Calculated properties

PET-MAD-S 1.6 (machine-learned potential) predicts that As_Te (next to 1 Au and 2 Sb) in BaAuSbTe3 (space group P2_1/m, No. 11) (1 in 12) has a substitutional energy of 0.69 eV. SOGGA predicts that Lu substituting for Ba (8-fold site) in Ba2TiO4 (space group P21/c) (1 in 8) (remark: doubtful: it includes the strain energy of another functional's geometry) has a substitutional energy of 0.48 eV. DFT (PBEsol) gives P_Sb (site 2 of 4) in Al8As3Sb5 (space group Pm, No. 6) (1 in 20) (remark: doubtful: the cell isn't fully relaxed) a substitutional energy of -0.67 eV. AM05 predicts that Zn_Ga in Mg4RhGa (space group I4/mcm, No. 140) (1 in 4) (remark: doubtful: it includes the strain energy of another functional's geometry) has a substitutional energy of 0.30 eV. rVV10 predicts that As_Se (site 3 of 4) in TaMo3S4Se4 (space group P1, No. 1) (1 in 8) has a substitutional energy of 1.36 eV. DFT (r2SCAN) gives Mg_In in InGa4AlP6 (space group C2, No. 5) (1 in 4) a substitutional energy of 0.36 eV. DFT (r2SCAN) predicts that Ge_Sb in Sc2SbO2 (space group I4/mmm, No. 139) (1 in 5) has a substitutional energy of 0.87 eV. DFT (PBEsol) predicts that Lu_Bi in paraguanajuatite (dibismuth triselenide) (1 in 14) (remark: doubtful: it includes the strain energy of another functional's geometry) has a substitutional energy of -3.40 eV. DFT (PBEsol) predicts that C_N (site 2 of 2) in TaCrN (space group P31m, No. 157) (1 in 9) has a substitutional energy of 1.11 eV. PET-MAD-S 1.6 (machine-learned potential) predicts that Br substituting for N in Ge2N2O (space group Cmc21) (1 in 16) has a substitutional energy of 4.19 eV. DFT (LDA) predicts that Cd_Bi in Ca4Bi2Sb (space group I-42d, No. 122) (1 in 8) (remark: doubtful: it includes the strain energy of another functional's geometry) has a substitutional energy of 0.79 eV. DFT (r2SCAN) predicts that Ge_As (8-fold site) in Sr2Ag4SbAs3 (space group C222, No. 21) (1 in 9) has a substitutional energy of 0.32 eV.